Calculations on the band of the Si-O stretch of OH bonded to Si (mixed with the bend of OH bonded to Si; motion of the slab's own bonds; the lower in wavenumber of 2 such; 2 modes per cell) at the reacting site after the step O-Hf(C5H5)(OH)2* + H2O → O-Hf(OH)3* + CpH (earlier: HfCp(NMe2)3 binds at O-H and loses NMe2 as HNMe2, then H2O replaces the grafted group's NMe2 with OH, releasing HNMe2 (twice)) on hydroxylated α-cristobalite SiO$_2$(101) (single silanols, 4.9 OH/nm²) (1.6 nm² cell) with rev-vdW-DF2 (remark: the product may have lower forms) yield a mean bond distance of the stretching bonds of 1.641 angstrom.